| Compound | Symmetry | Case | Theory | Remark | Result |
|---|---|---|---|---|---|
| amorphous Si3N4 with 4.3 NH2 and 4.3 NH per nm² | - | reaction [C2H2N3]* + Mo(CO)6 → [C2H2N3]Mo(CO)5* + CO at a full inhibitor layer of 1,2,4-triazole (bound by triazole + NH2* → C2H2N3* + NH3; 3.4 per nm²), less one molecule per cell,, 1.16 nm² cell, gas at 10 Pa | transition-state theory on r²SCAN+rVV10 | not checked against measurements; its edge-sharing tetrahedra may be unusually reactive; one patch of a glass that a learned potential made; the slab has a lower form; with estimated vibrations | Arrhenius activation energy of the surface reaction starting from the adsorbed state at 250 °C 1.31 eV; log₁₀ of the Arrhenius prefactor for the surface reaction starting from the adsorbed state, in s⁻¹, at 250 °C 12.9; lg(k/s⁻¹) for the reaction starting from the adsorbed state, 250 °C 0.3; lg(k_rev/s⁻¹), T = 250 °C 4.8; EA (Arrhenius) for volatile product desorption at 250 °C 0.18 eV; log10 of the prefactor of desorption of the gaseous product in s⁻¹ at 250 °C 14.4 |
| MoP | P-6m2 | free-standing 0.59 nm diameter [0001] nanowire, 6 atoms per repeat, as Mo3P3 | RPBE on rescaled r²SCAN geometries | this method missed its lab check on elements' work functions | WF 4.06 eV |
| amorphous indium gallium zinc oxide with an atomic ratio of In:Ga:Zn = 4:2:3 | - | O atom (bonded to 1 In and 2 Ga; 3.27 Å from the defect) at interstitial H (charge +1; as a hydroxyl; nearest metals Zn at 2.5 Å, Zn at 2.7 Å, Zn at 2.8 Å, In at 2.9 Å and Ga at 3.6 Å) | r2SCAN meta-GGA | such values missed their lab check; a learned potential made the glass; the sign means little, as η is near 1 | C_Q(¹⁷O) -5.07 MHz; quadrupole asymmetry parameter η 0.98 |
| pair of neutral Cl and Kr atoms in vacuum | - | zero of energy at infinitely separated atoms, lowest electronic state obtained | scalar-relativistic MP2 | not checked against measurements | interaction potential at an internuclear distance of 0.4 Å 2239.5 eV; interaction potential at an internuclear distance of 0.45 Å 1649.4 eV; interaction potential at an internuclear distance of 0.5 Å 1204.7 eV; interaction potential at an internuclear distance of 0.6 Å 678.7 eV; interaction potential at an internuclear distance of 0.7 Å 419.8 eV; interaction potential at an internuclear distance of 0.8 Å 276.4 eV |
| chd adsorbed on Ru(0001) precovered with 1.9 C6H6 per nm² | - | 1.59 nm² cell, chd: 1,3-cyclohexadiene | rev-vdW-DF2 | this method missed its lab check on clean surfaces | adsorption energy ΔE_ads (exothermic negative) -1.80 eV |
| ordered Hf0.5Zr0.5O2 | Pc | V_O, O site, 2 Hf + 2 Zr neighbours at a mean 2.19 Å, net moment 1 μB at charge -1 and 0 μB at charge -2 | HISS | this method missed its lab check | trap level Et − Ev (2-/1-) 6.03 eV; trap depth Ec − Et (2-/1-) 0.46 eV |
| amorphous InGaZnO4 (cooled at 3 K/ps) | - | Zn atom (bonded to 4 O; 3.76 Å from the defect) at interstitial H (charge +1; as a hydroxyl; nearest metals Zn at 2.3 Å, Ga at 2.4 Å, In at 2.5 Å, In at 2.8 Å and Zn at 3.0 Å) | r2SCAN meta-GGA | such values missed their lab check; a learned potential made the glass; includes a lasting rearrangement of the glass | ⁶⁷Zn quadrupole coupling constant (C_Q) -21.0 MHz; quadrupole asymmetry parameter η 0.56 |
| O site occupied by N in a stack of amorphous HfO2 between two TiN(001) contacts | - | at interface 1, 2.4 Å away from the last atomic plane of the electrode, bonded to 2×Hf and 1×Ti, 8.6×10¹³ cm⁻² | r2SCAN meta-GGA | one site in one model; includes another atom's leaving its site | Bader charge transfer from defect to electrode, in electrons gained by the electrode -0.40; nearest-neighbor distance of the N atom, to Hf 2.01 Å; qB(N), the net Bader charge -1.73 e |